Simulation summary

| Crystal | Theory | Remark | Result |
|---|---|---|---|
| As substituting for Te in free-standing monolayer 2H-MoTe$_{2}$ | dielectric-dependent range-separated hybrid r²SCAN | a charge is only barely stable | stable charge state at midgap Fermi level -1 e; maximum stable charge state 1 e; q$_{min}$ (stable charge states) -1 e |
| substitutional Bi on the S site in freestanding 1T-SnS$_{2}$ monolayer | HSE06 | a further charge may be stable; a charge is only barely stable | stable charge state at midgap Fermi level 1 e; maximum stable charge state 2 e; q$_{min}$ (stable charge states) -1 e |
| OH on S's site in free-standing monolayer GaS | dielectric-dependent range-separated hybrid r²SCAN | - | stable charge state at midgap Fermi level 1 e; maximum stable charge state 1 e; q$_{min}$ (stable charge states) -1 e |
| Sb on S's site in free-standing monolayer 2H-MoS2 | r²SCAN+rVV10 | - | stable charge state at midgap Fermi level -1 e |
| Ti interstitial within a freestanding 2H-MoSe$_{2}$ monolayer | rev-vdW-DF2 | - | stable charge state at midgap Fermi level 0.00 e |
| complex of two neighboring N_S defects, one in each S plane, in free-standing single-layer 2H-WS$_{2}$ | r²SCAN+rVV10 | - | stable charge state at midgap Fermi level 0.00 e |
| substitutional Y on the N site (Y_N) in freestanding monolayer h-BN | dielectric-dependent range-separated hybrid r²SCAN | - | stable charge state at midgap Fermi level 0.00 e; maximum stable charge state 2 e; q$_{min}$ (stable charge states) -1 e |
| OH substituting for Se in freestanding monolayer 2H-WSe$_{2}$ | HSE06 | a charge is only barely stable | stable charge state at midgap Fermi level 1 e; maximum stable charge state 1 e; q$_{min}$ (stable charge states) -1 e |